Calculated properties

Compound	Symmetry	Theory	Result
Br₂I₂Np	P2/m	r²SCAN+rVV10	centroid of the occupied Br 4p PDOS (E_VBM = 0) -2.76 eV
Br₂Cs₅SbSe₄	Amm2	r²SCAN+rVV10	centroid of the occupied Se 4p PDOS (E_VBM = 0) -1.00 eV; number of 4p electrons per bromine atom in filled states 5.8; centroid of the occupied Br 4p PDOS (E_VBM = 0) -1.75 eV
BeRbSbTe₃	P2₁/m	r²SCAN+rVV10	centroid of the occupied Te 5s PDOS (E_VBM = 0) -10.81 eV; number of 5p electrons per tellurium atom in filled states 4.5; centroid of the occupied Te 5p PDOS (E_VBM = 0) -2.27 eV
Sr2CdSnCl8	P2/m	r²SCAN+rVV10	centroid of the occupied Cl 3p PDOS (E_VBM = 0) -2.37 eV
MgCr₂SnSe₆ (magnesium chromium tin selenide)	R3	r²SCAN	centroid of the occupied Se 4p PDOS (E_VBM = 0) -2.43 eV
BaCuScSe₂Te	Cmcm	r²SCAN+rVV10	centroid of the occupied Te 5s PDOS (E_VBM = 0) -11.47 eV; number of 5p electrons per tellurium atom in filled states 4.9; centroid of the occupied Te 5p PDOS (E_VBM = 0) -3.08 eV; number of 4p electrons per selenium atom in filled states 5.0; centroid of the occupied Se 4p PDOS (E_VBM = 0) -3.12 eV
K₂Ag₂ThTe₄ (potassium silver thorium telluride)	C2/m	r²SCAN+rVV10	centroid of the occupied Th 5f PDOS (E_VBM = 0) -1.44 eV; number of 5s electrons per tellurium atom in filled states 1.8; centroid of the occupied Te 5s PDOS (E_VBM = 0) -10.83 eV; number of 5p electrons per tellurium atom in filled states 4.7; centroid of the occupied Te 5p PDOS (E_VBM = 0) -2.29 eV
K₂GaP₂ (potassium gallium phosphide)	P2₁/c	r²SCAN+rVV10	centroid of the occupied P 3p PDOS (E_VBM = 0) -2.29 eV
C₈H₈Cl₂Pt	P2₁/c	r²SCAN+rVV10	centroid of the occupied Cl 3p PDOS (E_VBM = 0) -1.82 eV
Ce8VS17	C2/m	r²SCAN	centroid of the occupied S 3p PDOS (E_VBM = 0) -2.63 eV
BaEuH₂I₂	P4mm	r²SCAN+rVV10	centroid of the occupied H 1s PDOS (E_VBM = 0) -3.54 eV; number of 5p electrons per iodine atom in filled states 5.5; centroid of the occupied I 5p PDOS (E_VBM = 0) -4.11 eV
In₄SnS₄ (indium tin sulfide)	Pa-3	r²SCAN+rVV10	centroid of the occupied Sn 5p PDOS (E_VBM = 0) -1.42 eV; number of 3p electrons per sulfur atom in filled states 4.6; centroid of the occupied S 3p PDOS (E_VBM = 0) -2.34 eV